BaSr₂MgTe₄ (Cmmm), P2/m order with 62% unlike pairs by SevenNet-l3i5 (machine-learned potential) → energy measured from that of the P2/m ordering with an unlike-pair fraction of 46% -41.30 meV/atom
LiIrSi₂O₆ (R3) by Hartree-Fock → atomic volume 8.5 Å³ per atom
Ag₉Cu (C2/m), at 8 GPa by DFT-PBEsol → density of electronic states g(E) within roughly 0.2 eV on either side of the Fermi level 0.242 states/eV per atom
Y6WO12 (R-3) by DFT (r2SCAN) (remark: doubtful) → average electron effective mass 6.12 m_e
BaDyO6I (P312) by DFT-PBEsol → mass per unit volume 5.792 g cm⁻³, mean nearest-neighbour distance 2.033 Å, cell length a 5.629 Å, c 5.461 Å, avg. NN distance at the Dy site (6 neighbors) 2.246 Å
Mg2ZrCu (I4/mmm) by LAK → density of electronic states g(E) within roughly 0.2 eV on either side of the Fermi level 0.430 states/eV per atom
In₂SbTe₃ (P3̄m1) by r2SCAN+rVV10 → density of electronic states g(E) within roughly 0.4 eV on either side of the Fermi level 0.218 states/eV per atom
Nb₉AsO₂₅ (P4/n), +3% uniaxial strain along [110], other dimensions held by DFT (r2SCAN) → direction-averaged hole mass mh (harmonic mean) 3.474 m_e, total energy per atom referenced to zero strain 10.61 meV/atom, σ_uniaxial (tensile > 0) 7.880 GPa
C6H14N4O6 (P21/c), +4.5% biaxial strain in the (100) plane by HSE06+D3 → longest C–neighbour distance in the first coordination sphere 1.340 Å, lattice strain Δd/d0 of the (100) planes -5.280 %
PbGe₄SiN₈ (I4̄) by hybrid DFT (HSE06) → calculated energy band gap 2.70 eV
EuNiGe₃ (I4mm) by rSCAN → maximum site-projected spin moment 6.445 Bohr magnetons
L12 PtNi3 (Pm-3m), spins alternating (111) planes by DFT (r2SCAN) → density of electronic states g(E) within roughly 0.4 eV on either side of the Fermi level 1.484 states/eV per atom, maximum site-projected spin moment 0.593 Bohr magnetons, total energy relative to the FM-initialised calculation 78.86 meV per Ni atom
La2PdCuGe2 (P-6m2) by PET-OMat-S (machine-learned potential) → formation energy from the elements -0.80 eV per atom
IrGa₄Al (I4/mcm) by hybrid DFT (HSE06) → bulk modulus K 110 GPa
C₁₁H₂₀P₂O₃ (P1) by DD-r2SCANH → calculated Eg^dir 6.426 eV
Pb₂BiTaO₆ (P4/mmm), at 2 GPa by DFT-PBEsol → density of electronic states g(E) within roughly 0.2 eV on either side of the Fermi level 0.207 states/eV per atom